Computed values

With r2SCAN, we obtain for the calcium iron iridium phosphide CaFeIrP2 (space group I-4m2) a largest spin moment within a sphere of 2.12 μB.
Calculations on the cobalt indium germanide Co3In2Ge2 (space group C2/m) with r2SCAN yield a magnetic moment of 0.00 μB/atom.